| compound | symmetry | method | enthalpy of formation [eV atom⁻¹] |
|---|---|---|---|
| U2KFr2Si4O14 | Cmmm, orthorhombic | r²SCAN+U | -3.1 |
| lanthanum silver selenide LaAg3Se3 | R-3, rhombohedral | r²SCAN+rVV10 | -0.9 |
| zinc chromate(VI) (ZnCrO4) | C2/m, monoclinic | DFT (r2SCAN) | -1.8 |
| Zr4AuInC2 | P-6m2 | DFT (r2SCAN) | -0.8 |
| Zr2Ta2Ru intermetallic | I4/mmm, tetragonal | DFT (r2SCAN) | -0.2 |
| HfZrSn intermetallic | P4/nmm, tetragonal | DFT (r2SCAN) | -0.5 |
| vanadium platinum carbide V3PtC | Pm-3m, cubic | DFT (r2SCAN) | -0.5 |
| Re3Se4Br | P2_1/c, monoclinic | DFT (r2SCAN) | -0.5 |
| thallium silver zirconium selenide TlAg3ZrSe4 | P-43m, cubic | r²SCAN+rVV10 | -0.6 |
| TaNbMoMn intermetallic | F-43m, cubic | DFT (r2SCAN) | -0.1 |
| Cs3HgBr6 | Cmc21 | r²SCAN+rVV10 | -1.4 |
| cesium rubidium vanadium bromide Cs3Rb3VBr8 | R-3m, rhombohedral | r²SCAN+U+rVV10 | -1.8 |
| sodium zinc platinum oxide Na2ZnPt2O6 | C2/m, monoclinic | DFT (r2SCAN) | -1.2 |
| Nb5Mo5Si6 | Cm | DFT (r2SCAN) | -0.5 |
| Nb4FeNi | P4/mcc | DFT (r2SCAN) | -0.1 |
| barium cerium selenide BaCe2Se3 | P-3m1, trigonal | r²SCAN+rVV10 | -2.2 |